According to vdW-DF, a H atom occupying a C lattice site (H_{C}) (4-fold site) in Al6C3N2 (R-3m) (1/9 substitution) has a calculated widest gap near the Fermi level of 0.745 eV and a calculated gap between filled and empty levels of 0.000 eV.
At the DFT (PBEsol) level, a neutral Y-on-Lu antisite in YLuO3 (R3c) (30-atom cell) shows a calculated widest gap near the Fermi level of 4.258 eV and a calculated gap between filled and empty levels of 4.258 eV.
According to DFT (PBEsol), Ga4AlP2As3 (Imm2) has a calculated widest gap near the Fermi level of 1.087 eV and a calculated gap between filled and empty levels of 1.087 eV.
At the HSE06 hybrid DFT level, a neutral vacancy on the Gd sublattice (V_{Gd}) in SrGd2O4 (Fd-3m) (calculated in a cell of 28 atoms) shows a calculated widest gap near the Fermi level of 3.747 eV, a calculated gap between filled and empty levels of 0.269 eV, a net spin moment of the cell of 46 μB and a largest spin moment on one atom of 6.850 μB.